a-Ga-Zn-O (cation ratio Ga:Zn = 1:5), Zn atom (neighbours O at 1.94, 1.97, 2.04 and 2.05 Å; nearest metal Ga at 3.18 Å; 5.08 Å from the defect) at an O vacancy holding one H (charge 0; as H on metal; the missing O was bonded to 2 Ga and 1 Zn; nearest metals Ga at 1.9 Å, Ga at 2.1 Å, Zn at 2.5 Å, Zn at 2.8 Å and Zn at 2.8 Å) by HSE06 on r²SCAN geometries (remark: a learned potential made the glass; it may ionize in a larger cell; this form is never the stable one in HSE06) -> net s spin on the atom (in its PAW sphere) 0.002 electrons, net p spin on the atom (in its PAW sphere) 0.001 electrons, net d spin on the atom (in its PAW sphere) 0.000 electrons
a single Ti adatom on Au(111) under 3% of biaxial compression by RPBE (remark: the same calculation in r2SCAN+rVV10 missed its lab check on metal adatoms; a lower site may have been missed; the adatom is metastable, as it's lower once it enters or rearranges the surface) -> adsorption energy from the free atom (negative if bound) -3.459 eV
(0001) face of beta-Si3N4 carrying 6.0 NH2 and 6.0 NH groups per square nanometer, etch step (*N)2SiF2 + HCl(g) + NH3(g) → (*N)SiClF2 + *NH + NH3(g) (HCl breaking the Si-N back bond, with NH3 as the proton's relay; once the site has reacted with 1 HF; the site also has a dative bond to *NH2), 1.50 nm² cell by rev-vdW-DF2//r²SCAN+rVV10 (remark: not checked against measurements; a proton is already shared or passed in the adsorbed state) -> co-adsorption energy of both molecules before reaction (negative if bound) -1.59 eV
pre-reactive complex of the gas-phase protonolysis reaction SnCl2 + CH3C(O)OH -> Sn(CH3C(O)O)Cl + HCl, singlet by ωB97X-D3(BJ) -> Sn-Cl distance (bond that the reaction breaks) 2.45 Å, Sn-Cl Mayer bond order (bond that the reaction breaks) 0.77, H-O distance (bond that the reaction breaks) 1.00 Å, H-O Mayer bond order (bond that the reaction breaks) 0.86, Sn-O distance (bond that the reaction forms) 2.28 Å, Sn-O Mayer bond order (bond that the reaction forms) 0.32
Si2N2O [Cmc21], Ni on Si's site, charge -1, spin 3/2, about C1 symmetry, nucleus: Ni with 1 O at 1.78 Å and 3 N at 1.87 to 1.88 Å, part of the defect and with the most spin by PBEsol on HSE06 geometries (remark: transition-metal guests' couplings missed their lab check; much of the isotropic part may be the PAW potential's error; the orbital term is left out, and may be large) -> isotropic ⁶¹Ni hyperfine coupling a 40.7 MHz
β-Ga2O3, Cl_O–Be_Ga, charge +1, spin 1/2, on the Ga site with 4 O at a mean 1.84 Å and the O site with 3 Ga at a mean 1.91 Å, about C1 symmetry, nucleus: Ga with 6 O at 1.91 to 2.10 Å, 2.1 Å from the atom with the most spin by DD-PBE0 on HSE06 geometries (remark: the sign means little, as η is near 1) -> quadrupole coupling eQVzz/h of ⁶⁹Ga 14.4 MHz
HfB2 [P6/mmm], Os_i by RPBE on r²SCAN geometries (remark: not checked against measurements; may not be converged with the cell's size; it pushes an atom of B off its site) -> solution energy (against bulk Os) 9.73 eV
bare Nb(110), Cl atom (bonded to 3 Nb of the surface) of the adsorbed product of the step MoCl5 → MoCl4* + Cl*, coverage 0.81 per nm² by RPBE ΔSCF on r²SCAN+rVV10 geometries (remark: not checked against measurements; the product may have lower forms) -> core-level Cl 2p3/2 binding-energy shift (relative to Cl bonded to H in gaseous HCl, after adding the adsorbate-free surface's work function) -3.48 eV